We ran r²SCAN on the Cl-O pair (Cl on Cu's site and interstitial O) in Cu in Fm-3m (108-site supercell, 3.53 Å apart, sharing 1 host neighbour, O beside 6 Cu) and found that its excess relaxation volume of the pair over the two separated defects combined is 1.0 Å^3, its maximum host-atom displacement is 0.32 angstrom, its Bader charge on Cl is -0.61 e, its minimum Cl-Cu distance is 2.40 angstrom, its off-center displacement of Cl is 0.38 angstrom and its Bader charge on O is -1.14 e.
We ran r²SCAN on the complex formed by two interstitial oxygen atoms in cubic aluminum in Fm-3m (supercell of 108 sites, d(O–O) = 3.35 Å, no host neighbors in common, CN(O–Al) = 4 each) and found that its excess relaxation volume of the pair over the two separated defects combined is -0.1 Å^3, its maximum host-atom displacement is 0.16 angstrom, its Bader charge on O is -1.86 e and its minimum O-Al distance is 1.87 angstrom.